With r2SCAN, we obtain for orthorhombic SmAlO3 (remark: 4f moments left out) a net spin moment of 0.00 μB/atom.

With r2SCAN, we obtain for interstitial O in Rb2CdSiO4 [C2221] an Eb of one added O atom of -0.76 eV, an effective volume of one added oxygen atom of 17.2 Å³ and a change in total magnetic moment of the cell on adding one O atom of 0.00 Bohr magnetons.

Calculations on BaIr2GeSi [I4mm] with r2SCAN yield a D_calc of 9.89 g/cm3, an energy above the convex hull of competing phases of 22 meV per atom, a cohesive energy Ec of 5.77 eV/atom and a density of states at the Fermi energy of 0.20 per eV per atom.

With HSE06, we obtain for Li4UO5 [I4/m] a calculated direct gap Eg^dir of 4.10 eV.

Calculations on zinc-doped GaSb containing 20 mol% GaAs, with a dopant concentration of 10^19.18 cm⁻³, after growth in 10^−1 bar of hydrogen at 550 °C and anion share 0.5 followed by annealing at 450 °C with VASP (PBEsol) yield a base-10 logarithm of the hole concentration per cm³ of 19.20, a log10 of the compensating charge concentration in cm⁻³ of 12.6 and a μ − μ_sat of -0.615 eV.

Calculations on calcium in Al12Ga24N36 with VASP (PBE+U) yield an energy of the defect level above the VB edge of 0.8774 eV, a peak temperature in the DLTS spectrum of 385 K, an emission energy of 2.53 eV and a rate coefficient for radiative electron capture of 0.167 10⁻¹³ cm³/s.

Calculations on Si: silicon with 2 Al and 1 As added, and 1 Si removed, in charge state +2, structure 5f7b4d with r2SCAN yield an energy change from the start of -0.09 eV.

With HSE (33% exact exchange) defect energies in mass action, we obtain for ZnTe with P impurities at 10^18.85 cm⁻³, grown at 1000 °C under conditions corresponding to 0.7 on a scale from anion-poor (0) to anion-rich (1) a base-10 logarithm of the hole concentration per cm³ of 18.85 and a log10 of the compensating charge concentration in cm⁻³ of 13.92.